With r2SCAN, we obtain for rhombohedral Y4Ti3SnO14 [R-3m] a crystallographic density D_x of 5.31 g/cc, a formation energy with respect to competing phases of 10 meV per atom and a cohesive energy of 6.79 eV/atom.
With r2SCAN+rVV10, we obtain for rhombohedral KCu4Sb2 [R-3m] a crystallographic density D_x of 6.29 g/cc, a formation energy with respect to competing phases of 11 meV per atom, a cohesive energy of 3.45 eV/atom and a density of states at the Fermi level of 0.24 per eV per atom.
With r2SCAN, we obtain for tetragonal RuRh2 [I4/mmm] a crystallographic density D_x of 12.45 g/cc, a formation energy with respect to competing phases of 9 meV per atom, a cohesive energy of 5.72 eV/atom and a density of states at the Fermi level of 0.93 per eV per atom.
Calculations on orthorhombic ZnAlSbTe [Pmn21] with r2SCAN+rVV10 yield a crystallographic density D_x of 4.95 g/cc, a formation energy with respect to competing phases of 9 meV per atom and a cohesive energy of 3.06 eV/atom.